Calculated properties

With LDA, we obtain for the (110) surface of tetragonal WSi2 (I4/mmm) (11.4 Å film) a mean density of states in a window of roughly ±0.2 eV centred on E_F of 0.512 states/eV per atom. With LDA, we obtain for a sheet of 2H-VS2 (P63/mmc) (5 layers) a mean density of states in a window of roughly ±0.2 eV centred on E_F of 0.691 states/eV per atom, a spin polarization near the Fermi level of -19.57 % and a highest spin magnetic moment among all atomic sites of 0.739 μB. Calculations on the (100) surface of LaAgAl3 (I4mm) (8.7 Å film) with LDA yield a mean density of states in a window of roughly ±0.2 eV centred on E_F of 0.636 states/eV per atom. With GGA-PBE, we obtain for NiPtGe2 (010) (Pmc21) (slab thickness = 17.9 Å) a mean density of states in a window of roughly ±0.2 eV centred on E_F of 0.452 states/eV per atom. With PBE+D3(BJ), we obtain for Sn5Li2 (100) (P4/mbm) (slab thickness = 15.3 Å) a mean density of states in a window of roughly ±0.2 eV centred on E_F of 0.421 states/eV per atom. With revPBE, we obtain for Al3CuIr (P3m1) a mean density of states in a window of roughly ±0.2 eV centred on E_F of 0.201 states/eV per atom. With rVV10, we obtain for a sheet of VSnS4 (C2/m) (1 layer) a mean density of states in a window of roughly ±0.2 eV centred on E_F of 0.449 states/eV per atom, a spin polarization near the Fermi level of 72.90 % and a highest spin magnetic moment among all atomic sites of 0.759 μB. With PBEsol+SOC, we obtain for a slab cut parallel to the (001) plane of MoW (approximately 13 Å thick, {110} in cubic notation) (remark: doubtful: the average over energy may be far from the value at the Fermi level itself, and can even change the other way) a mean density of states in a window of roughly ±0.2 eV centred on E_F of 0.683 states/eV per atom. With GGA-PBEsol, we obtain for tungsten digermanide (100) (I4/mmm) (slab thickness = 6.7 Å) a mean density of states in a window of roughly ±0.2 eV centred on E_F of 0.749 states/eV per atom. With r²SCAN, we obtain for Ni2GeSi (P21/m) a mean density of states in a window of roughly ±0.2 eV centred on E_F of 0.291 states/eV per atom. Calculations on CuCrF4 (Cmmm) with GGA-PBEsol yield a mean density of states in a window of roughly ±0.2 eV centred on E_F of 0.297 states/eV per atom, a spin polarization near the Fermi level of 99.06 % and a highest spin magnetic moment among all atomic sites of 2.958 μB. With PBE+SOC, we obtain for a slab cut parallel to the (001) plane of hafnium disilicide (about 9 Å thick, with tantalum in place of the outermost hafnium) a mean density of states in a window of roughly ±0.2 eV centred on E_F of 0.343 states/eV per atom. With GGA-PBEsol, we obtain for WIrO5 (010) (Amm2) (slab thickness = 5.9 Å) a mean density of states in a window of roughly ±0.2 eV centred on E_F of 0.415 states/eV per atom. With GGA-PBE, we obtain for SnSi (100) (Pmma) (film thickness: 8.6 Å, termination: H) a mean density of states in a window of roughly ±0.2 eV centred on E_F of 0.044 states/eV per atom and a γ (relative to bulk and molecular H2) of 0.206 J/m². Calculations on Heusler AlCu2Zr (110) (slab thickness = 8.7 Å) with GGA-PBE yield a mean density of states in a window of roughly ±0.2 eV centred on E_F of 0.492 states/eV per atom. With LDA, we obtain for the (010) surface of TiIrSi2 (Pmc21) (9.3 Å film) a mean density of states in a window of roughly ±0.2 eV centred on E_F of 0.711 states/eV per atom. Calculations on NiPt2CoSi2 (R3m) with GGA-PBE yield a mean density of states in a window of roughly ±0.2 eV centred on E_F of 0.350 states/eV per atom. With r²SCAN+SOC, we obtain for tantalum mononitride (P63/mmc) a mean density of states in a window of roughly ±0.2 eV centred on E_F of 0.148 states/eV per atom. With GGA-PBEsol, we obtain for the (10-10) surface of hexagonal Pd2Ge (P-62m) (11.6 Å film) a mean density of states in a window of roughly ±0.2 eV centred on E_F of 0.293 states/eV per atom. With GGA-PBE, we obtain for copper(II) oxide (101) (P42/mmc) (slab thickness = 5.1 Å) a mean density of states in a window of roughly ±0.2 eV centred on E_F of 0.717 states/eV per atom. Calculations on rock-salt titanium mononitride (001) (slab thickness = 8.4 Å) with r²SCAN yield a mean density of states in a window of roughly ±0.2 eV centred on E_F of 0.532 states/eV per atom. With rVV10, we obtain for an isolated sheet of FeCdBr4 (C2/m) (thickness of 2 layers) a mean density of states in a window of roughly ±0.2 eV centred on E_F of 0.575 states/eV per atom, a spin polarization near the Fermi level of -100 % and a highest spin magnetic moment among all atomic sites of 3.474 μB. Calculations on VTiSi4 (010) (P2/c) (slab thickness = 16.9 Å) with r²SCAN yield a mean density of states in a window of roughly ±0.2 eV centred on E_F of 0.597 states/eV per atom. With GGA-PBEsol, we obtain for a (11-20)-oriented surface of moncheite (platinum ditelluride) (slab thickness = 8.1 Å) (remark: doubtful) a mean density of states in a window of roughly ±0.2 eV centred on E_F of 0.664 states/eV per atom. Calculations on the (100) surface of FeB-type HfSi (Pnma) (6.8 Å film) with WC yield a mean density of states in a window of roughly ±0.2 eV centred on E_F of 0.466 states/eV per atom. With GGA-PBEsol, we obtain for indium (P63/mmc) a mean density of states in a window of roughly ±0.2 eV centred on E_F of 0.451 states/eV per atom and a mean Fermi speed of 10.55 10⁵ m/s. With vdW-DF-cx, we obtain for the (11-20) surface of NiAl3 (R-3m) (8.4 Å film) a mean density of states in a window of roughly ±0.2 eV centred on E_F of 0.406 states/eV per atom. With LDA, we obtain for MgSiTe3 (R3m) (remark: doubtful: the k-mesh, or the interpolation on it, may be too coarse) a mean density of states in a window of roughly ±0.2 eV centred on E_F of 0.479 states/eV per atom. With GGA-PBE, we obtain for zirconium mononitride (P63/mmc) a mean density of states in a window of roughly ±0.2 eV centred on E_F of 0.334 states/eV per atom and a mean Fermi speed of 5.810 10⁵ m/s. With GGA-PBE, we obtain for a slab cut parallel to the (11-20) plane of AlCaSi (approximately 10 Å thick, indexed in the unit cell of the ordered structure) a mean density of states in a window of roughly ±0.2 eV centred on E_F of 0.458 states/eV per atom. Calculations on SbGaSe2Te (Cm) with rev-vdW-DF2 yield a mean density of states in a window of roughly ±0.2 eV centred on E_F of 0.185 states/eV per atom. With GGA-PBEsol, we obtain for the (010) surface of Pt2AgCu3 (Amm2) (7.4 Å film) (remark: doubtful) a mean density of states in a window of roughly ±0.2 eV centred on E_F of 0.396 states/eV per atom.